First-principles data

formula & system & functional & mean Ga-Se bond length [Å] & shortest intermolecular C-H contact [Å] & shortest intermolecular H-H contact [Å] & shortest intermolecular Se-H contact [Å] \\
\hline
solid Ga(C6H14PSe2)3 (C6H14PSe2 has SMILES CC(C)P(=[Se])([Se-])C(C)C) & molecular crystal, sp. gr. P21/c, Z(primitive) = 4 & rev-vdW-DF2 & 2.448 & 2.71 & 2.16 & 2.86 \\